Calculations on ordered BaHf$_{0.5}$Zr$_{0.5}$O$_{3}$ (Fm$\bar{3}$m) with DFT-LDA yield an electron effective mass of 0.45 m_0.
Calculations on ordered In$_{0.8}$Ga$_{0.2}$P (Imm2) (uniaxially strained by -1.5% along [001]) with GGA-PBE yield an electron effective mass of 0.04 m_0.
With r²SCAN, we obtain for Ti$_{4}$PdPt$_{3}$Sn$_{4}$ (P$\bar{4}$3m) (shear strain of +2.25% between the [110] and [001] directions) an electron effective mass of 1.27 m_0.
Calculations on an isolated sheet of AlSe (aluminium monoselenide) (uniaxial strain of +0.75% parallel to the shortest primitive vector) with GLLB-SC yield an electron effective mass of 0.36 m_0.
With GLLB-SC, we obtain for ordered K$_{0.5}$Cs$_{0.5}$Cl$_{0.5}$I$_{0.5}$ (P4/mmm) (at 2 GPa) an electron effective mass of 0.55 m_0.
Calculations on ordered SnS$_{0.5}$Se$_{1.5}$ (P$\bar{3}$m1) with DFT-LDA yield an electron effective mass of 0.32 m_0.
With PBEsol+D3(BJ), we obtain for GaAlO$_{3}$ (Cm) an electron effective mass of 0.31 m_0.
Calculations on KBiSn2O6 (Amm2) with GGA-PBE yield an electron effective mass of 0.31 m_0.
Calculations on CdZnW2O8 (P2) (-1% biaxial strain in the (001) plane) with GGA-PBEsol (remark: doubtful) yield an electron effective mass of 2.20 m_0.
With r²SCAN, we obtain for ordered K$_{0.5}$Na$_{0.5}$Br (P$\bar{3}$m1) an electron effective mass of 0.36 m_0.
Calculations on CaMg$_{2}$Bi$_{2}$ (P$\bar{3}$m1) ((0001)-plane biaxial strain: +0.5%) with r²SCAN (remark: doubtful) yield an electron effective mass of 0.30 m_0.
Calculations on Sc2InGaO6 (P-3m1) (+1.5% uniaxial strain along [11-20]) with GGA-PBEsol yield an electron effective mass of 0.27 m_0.
Calculations on ordered Sc$_{0.5}$Ga$_{0.5}$YN$_{2}$ (P$\bar{4}$2m) with GGA-PBE yield an electron effective mass of 0.29 m_0.
With rSCAN, we obtain for BiAlO$_{3}$ (R3m) an electron effective mass of 1.21 m_0.
With DFT-LDA, we obtain for ordered AgTa$_{0.5}$Nb$_{0.5}$O$_{3}$ (Amm2) an electron effective mass of 0.85 m_0.
Calculations on γ-HMnO2 (P21/c) with GGA-PBEsol yield an electron effective mass of 1.53 m_0.